According to r2SCAN+rVV10, ZrCl4/TiO2-terminated tetragonal SrTiO3(001) (clean) (coverage 0.83 per nm², intact) (remark: the real surface's reconstruction is left out) has a minimum Zr-Sr distance between adsorbate Zr and surface Sr of 3.18 angstrom, a minimum Cl-Ti distance between adsorbate Cl and surface Ti of 2.39 angstrom, a minimum Zr-O distance between adsorbate Zr and surface O of 2.12 angstrom and a largest adsorption-induced change in Zr-Cl bond length of 0.409 angstrom.